Calculated properties

| formula | symmetry | case | method | peak relaxation-time-normalized power factor at 300 K [×10¹⁰ W/(m K² s)] | peak relaxation-time-normalized power factor at 600 K [×10¹⁰ W/(m K² s)] | peak relaxation-time-normalized power factor at 900 K [×10¹⁰ W/(m K² s)] |
|---|---|---|---|---|---|---|
| triclinic CO7SiY2 | P-1 | CB electrons | HSE06 + SOC | 17 | 19 | 21 |